Computed values

YLuO3 in R-3, (0001) surface, 9.9 Å film by r2SCAN -> electron affinity (EA) 0.82 eV
AlB$_{3}$P$_{2}$As$_{2}$ (11$\bar{2}$0) in P3m1, No. 156, 6.7 Å thick layer by PBEsol -> electron affinity (EA) 4.39 eV
α-YSF in P4/nmm, (100) surface, 14.9 Å film by r2SCAN -> electron affinity (EA) 3.70 eV
Sr$_{2}$SiO$_{4}$ (001) in Fddd, No. 70, 16.1 Å thick layer by HSE06 -> electron affinity (EA) 1.81 eV
PbO$_{2}$ (110) in I4/m, No. 87, 15.9 Å thick layer by vdW-DF -> electron affinity (EA) 7.03 eV
ordered Sn$_{0.5}$Si$_{0.5}$O$_{2}$ (010) in Cmmm, No. 65, 12.9 Å thick layer by LDA -> electron affinity (EA) 5.98 eV
Ge$_{6}$SnSe$_{8}$ in R$\bar{3}$, No. 148, 2D sheet, 1L by HISS -> electron affinity (EA) 4.66 eV
CaCl$_{2}$, thin (101)-oriented layer, t ≈ 14 Å, outermost Cl atoms replaced with I by HSE06 -> electron affinity (EA) 2.21 eV
Ga$_{2}$Te$_{5}$, 2D sheet by r2SCAN -> electron affinity (EA) 4.04 eV
ordered Cs$_{0.5}$Rb$_{0.5}$LaO$_{2}$ (11$\bar{2}$0) in P$\bar{6}$m2, No. 187, 9.3 Å thick layer by r2SCAN -> electron affinity (EA) 0.60 eV
SnZnSe$_{2}$ in P6$_{3}$mc, No. 186, 2D sheet, 1L by r2SCAN+D3(BJ) (remark: doubtful) -> electron affinity (EA) 4.90 eV
ordered Mg$_{0.4}$Cd$_{0.6}$S$_{0.6}$Se$_{0.4}$ (11$\bar{2}$0) in R3m, No. 160, 6.2 Å thick layer by HSE06 -> electron affinity (EA) 3.47 eV